DFT results

[HSE06 hybrid DFT] orthorhombic Ag2 Mg1 Se4 Te1(110) (space group Imma), thickness t = 5.6 Å (remark: doubtful: it includes the strain energy of another functional's geometry): surface energy = 0.1 J/m²
[BEEF-vdW] tetragonal Ag1 Cu2(110) (space group I4/mmm), thickness t = 9.6 Å (remark: doubtful: it includes the strain energy of another functional's geometry): surface energy = 1.0 J/m²
[r2SCAN meta-GGA] orthorhombic Mo5 Nb6 Pt1(001) (space group Immm), thickness t = 13.5 Å: surface energy = 3.0 J/m²
[HISS+SOC] tetragonal Hf1 Mg1 Pt2 Sr1(100) (space group I-4m2), thickness t = 8.7 Å (remark: doubtful: it includes the strain energy of another functional's geometry): surface energy = 1.2 J/m²
[BLYP] rhombohedral Cl2 K1 Tl1(11-20) (space group R3m), thickness t = 10.8 Å (remark: doubtful: it includes the strain energy of another functional's geometry): surface energy = 0.1 J/m²
[DFT (PBEsol)] tetragonal Cs2 F4 Hg1(001) (space group I4/mmm), thickness t = 7.1 Å: surface energy = 0.1 J/m²
[r2SCAN meta-GGA] Ba2CaMoO6 (space group C2/m), (010) surface, 11.7 Å film: surface energy = 1.0 J/m²
[MEAM (force field)] rhombohedral Co2 Fe1 Ni2(11-20) (space group R3m), thickness t = 7.4 Å: surface energy = 2.1 J/m²
[r2SCAN meta-GGA] trigonal Bi1 Co1 Cu1 Sn1(11-20) (space group P3m1), thickness t = 4.1 Å: surface energy = 0.8 J/m²
[rSCAN] KHgSe (space group C2/m), (001) surface, 7.2 Å film (remark: doubtful: it includes the strain energy of another functional's geometry): surface energy = 0.2 J/m²
[DFT (PBEsol)] tetragonal Fe1 Pt5 Zn4(101) (space group P4/mmm), thickness t = 11.1 Å: surface energy = 2.1 J/m²
[vdW-DF3-opt2] tetragonal P2 Rh1 Ru1 Sr1(100) (space group I-4m2), thickness t = 7.9 Å (remark: doubtful: it includes the strain energy of another functional's geometry): surface energy = 1.6 J/m²
[DFT-LDA] diyttrium carbide electride(11-20) (space group R-3m), thickness t = 10.7 Å: surface energy = 1.4 J/m²
[r2SCAN meta-GGA] hexagonal Ga3 Ir2 Ni1 Ti3(10-10) (space group P-62m), thickness t = 6.1 Å: surface energy = 2.5 J/m²
[HISS] trigonal Ag1 Cl6 Cs1 Te1(11-20) (space group P312), thickness t = 10.4 Å (remark: doubtful: it includes the strain energy of another functional's geometry): surface energy = 0.1 J/m²
[PBEsol+SOC] orthorhombic Mn2 O8 W1 Zr1(010) (space group Cmmm), thickness t = 3.5 Å (remark: not the ground state; doubtful: it includes the strain energy of another functional's geometry): surface energy = 0.5 J/m²
[HSE06 hybrid DFT] orthorhombic Sn1 Ti5(100) (space group Cmmm), thickness t = 8.0 Å (remark: doubtful: it includes the strain energy of another functional's geometry): surface energy = 1.8 J/m²
[DFT (PBEsol)] monoclinic C2 P1 S3 Y6(010) (space group C2/m), thickness t = 11.3 Å: surface energy = 1.9 J/m²
[r²SCAN+D4] monoclinic Ca5 Mg1 S6(010) (space group C2/m), thickness t = 17.7 Å: surface energy = 1.1 J/m²
[AM05] Y4N2S2Se (space group C2/m), (010) surface, 7.6 Å film (remark: doubtful: it includes the strain energy of another functional's geometry): surface energy = 1.1 J/m²
[HSE06 hybrid DFT] Au8Ga2Sb (space group C2/m), (110) surface, 7.5 Å film (remark: doubtful: it includes the strain energy of another functional's geometry): surface energy = 0.6 J/m²
[r2SCAN meta-GGA] tetragonal Ge1 La1 Mg2 Sn1(100) (space group I4mm), thickness t = 11.0 Å: surface energy = 1.1 J/m²
[PET-OMat-S (machine-learned potential)] cubic Ca1 Ge1 Pt1(001) (space group P213), thickness t = 9.6 Å: surface energy = 0.9 J/m²
[PET-MAD-S 1.6 (machine-learned potential)] hexagonal Ge2 La3 Pd1 Sn3(10-10) (space group P-62m), thickness t = 6.6 Å: surface energy = 0.8 J/m²